VO (Pm-3m) / r2SCAN+rVV10 / density of states within about 0.2 eV of the Fermi energy: 0.549 states/eV per atom
cubic MoC (Fm-3m), at 10 GPa / r2SCAN / mean atomic volume: 10 A^3/atom